Computed values

- Ca2LuSbO6 [R-3], Vac_Ca⁰ center, pure-element reservoirs, 40-atom supercell: r2SCAN+D3(BJ)-ATM E_form 9.89 eV
- Ti4InC2P [P-6m2]: r2SCAN+SOC DOS within ~0.2 eV of EF 0.476 states/eV per atom